First-principles data

* (11-20) HfTiCN surface in R3m, 6.3 Å thick layer: PET-OMat-S (machine-learned potential) surface energy σ 2.85 J m⁻²
* Ru-Al compound RuAl in P213, (001) surface plane, 7.1 Å thick layer: DFT (LDA) surface energy σ 2.52 J m⁻²